Q: What does DFT (PBEsol) give for InCdAsS (space group R3m)?
A: The Hill shear modulus is 22.06 GPa, the Hill-averaged Young's modulus is 58.75 GPa, the c11 is 94.22 GPa, the c12 is 43.51 GPa, the c13 is 37.06 GPa and the c33 is 99.54 GPa.

Task: estimate the PET-OMAD-S (machine-learned potential) result for PtIrTi2Ge2 (space group P-4m2).
Answer: Hill shear modulus 37.37 GPa, Hill-averaged Young's modulus 103.6 GPa, highest zone-center phonon frequency of the computed cell 273.1 cm^-1, energy relative to the composition-weighted average of TiPtGe and TiIrGe in their F-43m forms -17.52 meV atom⁻¹, Poisson's ratio (Voigt–Reuss–Hill average) 0.386 and vL (polycrystal) 4.462 km s⁻¹

Task: estimate the PET-OMat-S+D3(BJ) (machine-learned potential) result for RbMgSb (space group P4/nmm).
Answer: Hill shear modulus 13.54 GPa, Hill-averaged Young's modulus 34.08 GPa, c11 51.89 GPa, c12 8.77 GPa, c13 14.09 GPa and c33 35.55 GPa

Q: What does MACE-MPA-0 (machine-learned potential) give for La3Sb2S (space group P-3m1)?
A: The Hill shear modulus is 30.80 GPa, the Hill-averaged Young's modulus is 77.97 GPa, the c11 is 91.90 GPa, the c12 is 32.37 GPa, the c13 is 42.08 GPa and the c33 is 82.13 GPa.